Calculated properties

Compound & Space group & Case & Functional & Result \\
\hline
AlHfF₇ & P1̄ & - & r2SCAN+rVV10 & density ρ 5.51 g/cm³; cohesive energy of the solid 5.86 eV per atom \\
Ti₂MoCo₄Al & P4/mmm & - & DFT-r2SCAN & density ρ 7.28 g/cm³; decomposition energy ΔE_d (compound minus competing phases) 69 meV per atom; cohesive energy of the solid 5.02 eV per atom; total density of states (TDOS) at E_F 0.42 per eV per atom \\
Sr₃Co₂O₅Br₂ & C2 & - & r2SCAN+U+rVV10 & density ρ 4.60 g/cm³; decomposition energy ΔE_d (compound minus competing phases) 57 meV per atom \\
Na₃Mn₂P₃ & Imma & - & DFT-r2SCAN & density ρ 2.86 g/cm³; decomposition energy ΔE_d (compound minus competing phases) 81 meV per atom; cohesive energy of the solid 3.06 eV per atom \\
ZnMnCrTe₃ & Imm2 & - & r2SCAN+rVV10 & density ρ 5.20 g/cm³; decomposition energy ΔE_d (compound minus competing phases) 124 meV per atom; cohesive energy of the solid 3.11 eV per atom; total density of states (TDOS) at E_F 0.23 per eV per atom \\
Ba₂Fe₃IrAs₄ & P2 & - & DFT-r2SCAN & density ρ 7.31 g/cm³; cohesive energy of the solid 4.32 eV per atom; total density of states (TDOS) at E_F 0.523 per eV per atom \\
RbBC₈ & P6̄2m & - & r2SCAN+rVV10 & density ρ 2.31 g/cm³; decomposition energy ΔE_d (compound minus competing phases) 23 meV per atom; cohesive energy of the solid 6.97 eV per atom \\
Ca₃AlAs₃ & P6₃/m & - & DFT-r2SCAN & density ρ 3.15 g/cm³; decomposition energy ΔE_d (compound minus competing phases) 97 meV per atom; cohesive energy of the solid 3.81 eV per atom \\
Ca₆BiO₈ & Fm3̄m & - & DFT-r2SCAN & density ρ 4.29 g/cm³; decomposition energy ΔE_d (compound minus competing phases) 51 meV per atom; cohesive energy of the solid 5.27 eV per atom; total density of states (TDOS) at E_F 0.21 per eV per atom \\
Mn₅GeB₂ & I4/mcm & - & DFT-r2SCAN & density ρ 7.15 g/cm³; decomposition energy ΔE_d (compound minus competing phases) 53 meV per atom; cohesive energy of the solid 4.31 eV per atom; total density of states (TDOS) at E_F 0.57 per eV per atom \\
Sr₇Ta₄V₂O₂₁ & R32 & - & DFT-r2SCAN & density ρ 6.80 g/cm³; decomposition energy ΔE_d (compound minus competing phases) 31 meV per atom; cohesive energy of the solid 6.56 eV per atom; total density of states (TDOS) at E_F 0.07 per eV per atom \\
Mg₂Ta₇V₂Be₃₂C₂₆ & P4/mmm & - & DFT-PBEsol & density ρ 6.09 g/cm³; decomposition energy ΔE_d (compound minus competing phases) 37 meV per atom; total density of states (TDOS) at E_F 0.11 per eV per atom \\
NaBi₂SbO₆ & P1̄ & without spin polarization & r2SCAN+rVV10 & density ρ 7.67 g/cm³; cohesive energy of the solid 4.14 eV per atom \\
TaVB₂C & P3m1 & - & DFT-r2SCAN & density ρ 9.57 g/cm³; cohesive energy of the solid 7.18 eV per atom; total density of states (TDOS) at E_F 0.134 per eV per atom \\
BaV₃NS₄ & P1 & - & DFT-r2SCAN & density ρ 4.38 g/cm³; decomposition energy ΔE_d (compound minus competing phases) 188 meV per atom; cohesive energy of the solid 4.99 eV per atom; total density of states (TDOS) at E_F 0.24 per eV per atom \\
HfNb2O7 & P21/c & - & r2SCAN+rVV10 & density ρ 6.74 g/cm³; decomposition energy ΔE_d (compound minus competing phases) 19 meV per atom; cohesive energy of the solid 7.21 eV per atom \\
Al₂Mo₄O₉ & P3̄c1 & - & r2SCAN+U & density ρ 5.99 g/cm³; decomposition energy ΔE_d (compound minus competing phases) 29 meV per atom \\
Fe4Rh3Pd & Im-3m & - & DFT-r2SCAN & density ρ 9.76 g/cm³; cohesive energy of the solid 5.06 eV per atom; total density of states (TDOS) at E_F 0.832 per eV per atom \\
Rb₃AgO & P6₃/mmc & - & DFT-r2SCAN & density ρ 3.45 g/cm³; decomposition energy ΔE_d (compound minus competing phases) 56 meV per atom; cohesive energy of the solid 2.19 eV per atom \\
TiCr2In & P4mm & - & DFT-r2SCAN & density ρ 6.90 g/cm³; decomposition energy ΔE_d (compound minus competing phases) 17 meV per atom; cohesive energy of the solid 3.63 eV per atom; total density of states (TDOS) at E_F 0.38 per eV per atom \\
Cu₉Mg₈Fe₃Sb₄O₂₇ & P321 & - & r2SCAN+U & density ρ 5.11 g/cm³; decomposition energy ΔE_d (compound minus competing phases) 25 meV per atom \\
PdScAlTe₅ & R3̄m & without spin polarization & r2SCAN+rVV10 & density ρ 5.87 g/cm³; cohesive energy of the solid 3.82 eV per atom; total density of states (TDOS) at E_F 0.259 per eV per atom \\
CsFeO₂ & C2 & - & r2SCAN+U & density ρ 3.72 g/cm³ \\
Ga₂ReN₃ & P3 & - & DFT-r2SCAN & density ρ 9.07 g/cm³; decomposition energy ΔE_d (compound minus competing phases) 106 meV per atom; cohesive energy of the solid 4.95 eV per atom; total density of states (TDOS) at E_F 0.15 per eV per atom \\